DFT (r2SCAN) predicts that LuB3O6 (space group R3, rhombohedral) has a ρ_calc of 6.36 g cm⁻³ and an E_coh of 6.83 eV atom⁻¹.
r²SCAN+U gives CrWF6 (space group R-3, rhombohedral) a cell volume per atom of 13 Å³ per atom.
DFT (PBE) gives Cs4Pb9 (space group I4mm, tetragonal) a ρ_calc of 6.16 g cm⁻³, an energy above the convex hull of competing phases of 18 meV/atom and an E_coh of 2.45 eV atom⁻¹.
DFT (PBE) predicts that CaRhIn (space group Pnma, orthorhombic) has a ρ_calc of 6.39 g cm⁻³, an energy above the convex hull of competing phases of -44 meV/atom, an E_coh of 3.85 eV atom⁻¹ and an electronic DOS g(EF) of 0.53 per eV per atom.